Simulation summary

mBEEF gives a Hf substitutional on Zr (site 2 of 2) in hexagonal Zr₄GaC₂P (P6̄m2) (6.25% Hf-doped) a DOS within ~0.4 eV of EF of 0.359 states/eV per atom. WC gives tetragonal MgCd₄S₃Te₂ (I4̄m2) a theoretical bandgap energy of 0.8 eV.